First-principles data

SnGe (#186), gallium atom occupying a tin lattice site, sublattice concentration 1/18
functional: DFT (PBEsol)
substitution energy E_sub: -0.1 eV

ZrHfS₃Se (#156), chlorine atom occupying a selenium lattice site, sublattice concentration 1/4
functional: rev-vdW-DF2
remark: doubtful: it includes the strain energy of another functional's geometry
substitution energy E_sub: -0.9 eV

calcium diazenide (CaN₂) (#139), carbon atom occupying a nitrogen lattice site, sublattice concentration 1/16
functional: MS2
remark: doubtful: it includes the strain energy of another functional's geometry
substitution energy E_sub: 0.0 eV

Ge₃Si (#166), aluminum atom occupying a silicon lattice site, sublattice concentration 1/8
functional: PW91
remark: doubtful: it includes the strain energy of another functional's geometry
substitution energy E_sub: 0.3 eV

CdZn3Se4 (P-43m), Sb substituting for Cd, 1 in 4
functional: r2SCAN+SOC
remark: doubtful: it includes the strain energy of another functional's geometry
substitution energy E_sub: 3.7 eV

RuRhAgAl (F-43m), Fe substituting for Ru, 1 in 8
functional: MACE-MPA-0 (machine-learned potential)
substitution energy E_sub: -0.2 eV

CuAl3 (P4/mmm), Sn substituting for Al (next to 12 Al), 1 in 24
functional: DFT-LDA
remark: doubtful: it includes the strain energy of another functional's geometry
substitution energy E_sub: 0.7 eV

Hf₂Zr₂N₃ (#160), niobium atom occupying a hafnium lattice site (6-fold site), sublattice concentration 1/8
functional: PET-OMAD-S (machine-learned potential)
substitution energy E_sub: 1.3 eV

cotunnite-type CaH2 (Pnma), Ba substituting for Ca, 1 in 8
functional: DFT (PBEsol)
substitution energy E_sub: 0.8 eV

W₃MoS₃Se₅ (#156), iodine atom occupying a selenium lattice site (site 4 of 5), sublattice concentration 1/15
functional: PBE+D3(BJ)
substitution energy E_sub: 1.8 eV

ScTaC₂ (#166), silicon atom occupying a carbon lattice site, sublattice concentration 1/14
functional: DFT (PBE)
substitution energy E_sub: 2.7 eV

IrCuAl₄ (#97), nickel atom occupying an iridium lattice site, sublattice concentration 1/4
functional: PET-OMat-S (machine-learned potential)
substitution energy E_sub: 0.8 eV